DFT results

amorphous InGaZnO₄ with a low mass density of 4.75 g cm⁻³, O atom (bonded to 2 In and 2 Zn at 2.00 to 2.25 Å), defect-free, melt-quenched sample 5 by r2SCAN with semicore states (remark: such values missed their lab check; a learned potential made the glass) -> quadrupole coupling C_Q of ¹⁷O -1.90 MHz
homogeneous gas-phase protolytic reaction between ZnCl₂ and HI producing ZnClI and HCl by ωB97X-D3(BJ) -> reaction entropy at 298 K and 1 bar 3.7 J/(mol K), zero-point contribution to the reaction enthalpy 2.3 kJ/mol
(110) face of rutile SnO₂ without adsorbates, ligand transfer O* + CCl4 → O-CCl3* + Cl*, which hands Cl to a top Sn atom (originally bonded to 5 O), simulation cell with a 1.29 nm² cross-section parallel to the surface by rev-vdW-DF2//r2SCAN+rVV10 (remark: not checked against measurements; other bonds change too; sensitive to the slab's thickness; the saddle covers only part of the step; the saddle may be that of another motion) -> reverse barrier 2.80 eV
MgCl2(10-14), reaction Mg(CF3COO)2* → Mg vacancy + Mg(CF3COO)2(g) at a top Mg atom (originally bonded to 5 Cl), 1.56 nm² cell by HSE06-D3(BJ)//r2SCAN+rVV10 (remark: not checked against measurements) -> desorption energy of the etch product 3.13 eV